Simulation summary

InGaN2 [I-42d], neutral Ga vacancy, 32-atom cell by mBJ => total spin magnetic moment of the cell 3 μ_B, maximum spin magnetic moment on a single atom 0.542 μ_B
Ni4Pt2GeSi5 [Pm] by SevenNet-0 (machine-learned potential) => isotropic shear modulus μ (Hill approximation) 20.90 GPa, Young's modulus (Voigt–Reuss–Hill average) 59.94 GPa, ω_max(Γ) of the simulation cell 385.2 cm-1
Si3GeO8 [P3m1] by DFT-LDA => V/N 17.6 A^3/atom
chalcopyrite magnesium silicon diphosphide [I-42d], In(Si), In doping level: 25% by GGA-PBE => a-axis lattice constant 5.790 Å, lattice constant c 10.62 Å, mean dopant–neighbour distance over the 4 closest atoms 2.535 Å, lattice volume change on a per-atom basis 5.230 %